Calculations on SiHOH* → SiOH* + H* on the Si-terminated Mo5Si3(110) surface with r2SCAN+rVV10//rev-vdW-DF2 (remark: not checked against measurements) yield a reaction energy with each species adsorbed separately of -0.35 eV.
Calculations on the reaction Si-O + H2O → Si-OH + H-O of one molecule with one Si-O bond in Si2N2O in non-crystalline form (one representative Si–O–Si bridge (angle 114°, bond to be broken 1.64 Å), attacked Si linked to 1 O and 3 N, leaving O to 2 Si, molecule alongside but not yet reacted) with r2SCAN+rVV10 (remark: a learned potential made the glass; other bonds change too) yield a QTAIM charge of the attacked Si center of 3.14 e, a net atomic charge of the leaving O from Bader analysis of -1.64 e, a QTAIM charge of the molecule's O atom of -1.34 e and a partial charge (Bader) on the transferred H of 0.66 e.
With LAK, we obtain for A15 PtMo3 (after r2SCAN structural relaxation) (remark: the lattice has imaginary phonons at 295 K in one or more functionals) a v_F (Fermi-surface average) of 4.19 ×10⁵ m/s.
Calculations on the CF2Cl⁺ + I + 2e⁻ channel in electron ionization of gaseous CF2ClI with ωB97M-V//ωB97X-D3(BJ) yield a thermochemical reaction threshold ΔE(0 K) of 10.42 eV.